Mg3Cs2S4 [Ibam], (001) facet by r2SCAN+rVV10 → IP 3.26 eV
Ti3GeO8 [P4122], (201) facet by r2SCAN meta-GGA → IP 7.44 eV
Dy8Si8O27 [P2/m], (11-1) facet by r2SCAN meta-GGA (remark: 4f levels left out) → IP 5.64 eV
Al3BC3 [P-3c1], (11-20) facet by r2SCAN meta-GGA → IP 4.68 eV
ordered MgTe0.5S0.5 [I-42d], (102) facet by r2SCAN meta-GGA → IP 6.01 eV
Cu3O4 [P21/c], (21-1) facet by r2SCAN+U+rVV10 → IP 5.80 eV
AlOF [Pnma], (101) facet by r2SCAN meta-GGA → IP 9.37 eV
CuMg4O5 [P21/m], (50-1) surface by r2SCAN+U → IP 5.12 eV
Zn2MgRb2Si2H10 [C2/c], (111) facet by r2SCAN meta-GGA → IP 3.94 eV
SnCa3O [R-3m], (10-14) facet by r2SCAN meta-GGA → IP 2.07 eV
Ba5Ru2O9I2 [R3m], (0001) surface by r2SCAN+rVV10 → IP 5.42 eV
Zr3N4 [P63/m], (11-20) surface by r2SCAN meta-GGA → IP 5.20 eV